First-principles data

Q: What does DD-PBE0 give for F on O's site in amorphous InGaZnO4 of low density (5.24 g/cm³) (at an O site originally bonded to Zn at 2.02 Å, Zn at 2.04 Å, In at 2.22 Å, In at 2.23 Å) (remark: a learned potential made the glass; not checked against measurements; one site in one model)?
A: The Fermi level, counted upwards from the conduction band minimum, at which the ion takes two electrons and parts into a neutral O vacancy and a distant ion (charge +1) is 0.16 eV.